Simulation summary

With r2SCAN+rVV10, we obtain for a full inhibitor layer of 1-hexene (bound by BuCHCH2 → BuCHCH2*) on clean Mo(110) surface (A = 1.54 nm², θ = 3.3 molecules nm⁻²) (remark: this method missed its lab check on layers' densities and losses; another form of the layer is likelier) a mean reaction energy per molecule of -2.13 eV.
With rev-vdW-DF2//r2SCAN+rVV10, we obtain for a full inhibitor layer of 2,2,6,6-tetramethyl-3,5-heptanedione (enol) (bound by Hthd → C11H19O2* + ½ H2) on TiN(100) (clean surface) (A = 1.78 nm², θ = 1.7 molecules nm⁻²) (remark: r2SCAN+rVV10 missed its lab check on layers' densities and losses) a mean reaction energy per molecule of -2.23 eV.
With r2SCAN+rVV10, we obtain for a full inhibitor layer of benzoic acid (bound by PhCOOH + OH* → C7H5O2* + H2O) on a-HfO2 with an OH site density of 6.7 sites/nm² (A = 1.19 nm², θ = 5.0 molecules nm⁻²) (remark: this method missed its lab check on layers' densities and losses; one patch of a glass that a learned potential made) a mean reaction energy per molecule of -0.65 eV.
Calculations on a full inhibitor layer of benzenethiol (bound by PhSH → C6H5S* + ½ H2) on clean W(110) surface (A = 1.48 nm², θ = 2.0 molecules nm⁻²) with r2SCAN+rVV10 (remark: this method missed its lab check on layers' densities and losses) yield a mean reaction energy per molecule of -4.80 eV.